Q: What does LAK on r²SCAN geometries give for an O atom (bonded to 1 In, 1 Ga and 1 Zn; 2.66 Å from the defect) at interstitial H (charge -1; as a hydroxyl; nearest metals Zn at 2.4 Å, Ga at 2.5 Å, In at 2.6 Å, In at 2.7 Å and Zn at 3.0 Å) in a-InGaZnO₄ cooled at a rate of 3 × 10¹² K/s (remark: such values missed their lab check; a learned potential made the glass; it may ionize in a larger cell; metals trap two of the electrons, and in HSE06 such forms are almost never as stable as charge +1; includes a lasting rearrangement of the glass)?
A: The ¹⁷O C_Q is 2.25 MHz.